Simulation summary

- Ga5AlAs6 (R3), neutral gallium antisite on the aluminum site (GaAl), 48-site supercell: PBE average nearest-neighbor outward relaxation at the defect site 0.007 angstrom, maximum displacement of a host atom from its unrelaxed position 0.009 angstrom
- YScAlN3 (P1), neutral missing yttrium atom (VY) (site 2 of 2), 24-site supercell: r2SCAN average nearest-neighbor outward relaxation at the defect site 0.069 angstrom, maximum displacement of a host atom from its unrelaxed position 0.177 angstrom
- TaWSe4 (P-6m2), neutral Se vacancy (next to 3 Ta), 24-atom cell: PBE+D3(BJ) average nearest-neighbor outward relaxation at the defect site -0.108 angstrom, maximum displacement of a host atom from its unrelaxed position 0.137 angstrom
- Si7CGe6 (P1), neutral missing germanium atom (VGe) (site 2 of 6), 28-site supercell: LDA average nearest-neighbor outward relaxation at the defect site -0.567 angstrom, maximum displacement of a host atom from its unrelaxed position 1.994 angstrom
- IrCu (P4/mmm), neutral missing iridium atom (VIr), 32-site supercell: r2SCAN average nearest-neighbor outward relaxation at the defect site -0.030 angstrom, maximum displacement of a host atom from its unrelaxed position 0.066 angstrom
- SiGe (C2/c), neutral missing germanium atom (VGe), 64-site supercell: PBEsol average nearest-neighbor outward relaxation at the defect site -0.327 angstrom, maximum displacement of a host atom from its unrelaxed position 0.372 angstrom
- Ta3Nb (Fm-3m), neutral Ta vacancy (next to 8 Ta), 32-atom cell: PBEsol average nearest-neighbor outward relaxation at the defect site -0.133 angstrom, maximum displacement of a host atom from its unrelaxed position 0.133 angstrom
- Al4PAs3 (Amm2), neutral missing arsenic atom (VAs) (site 2 of 2), 32-site supercell: PBE average nearest-neighbor outward relaxation at the defect site -0.215 angstrom, maximum displacement of a host atom from its unrelaxed position 0.586 angstrom
- Zn2SSe (P-4m2), neutral S vacancy, 32-atom cell: r2SCAN average nearest-neighbor outward relaxation at the defect site -0.223 angstrom, maximum displacement of a host atom from its unrelaxed position 0.597 angstrom
- Nb6AlSiC4 (P-6m2), neutral missing niobium atom (VNb) (site 1 of 3), 48-site supercell: PBE average nearest-neighbor outward relaxation at the defect site 0.003 angstrom, maximum displacement of a host atom from its unrelaxed position 0.104 angstrom
- α-gallium oxide, neutral missing gallium atom (VGa), 40-site supercell: PBEsol average nearest-neighbor outward relaxation at the defect site 0.159 angstrom, maximum displacement of a host atom from its unrelaxed position 0.257 angstrom
- Si3P4 (I-43d), neutral missing silicon atom (VSi), 28-site supercell: PBE average nearest-neighbor outward relaxation at the defect site -0.488 angstrom, maximum displacement of a host atom from its unrelaxed position 1.137 angstrom
- B2 cobalt aluminide, neutral cobalt antisite on the aluminum site (CoAl), 32-site supercell: r2SCAN average nearest-neighbor outward relaxation at the defect site -0.017 angstrom, maximum displacement of a host atom from its unrelaxed position 0.017 angstrom
- MnGa2S4 (I-4), neutral Mn-on-Ga antisite (site 1 of 2), 35-atom cell: PBE average nearest-neighbor outward relaxation at the defect site 0.026 angstrom, maximum displacement of a host atom from its unrelaxed position 0.036 angstrom
- tetragonal strontium titanate, neutral missing titanium atom (VTi), 40-site supercell: PBEsol average nearest-neighbor outward relaxation at the defect site 0.092 angstrom, maximum displacement of a host atom from its unrelaxed position 0.169 angstrom
- Hf4CN2 (I-4m2), neutral missing nitrogen atom (VN) (site 1 of 2), 35-site supercell: r2SCAN average nearest-neighbor outward relaxation at the defect site 0.056 angstrom, maximum displacement of a host atom from its unrelaxed position 0.075 angstrom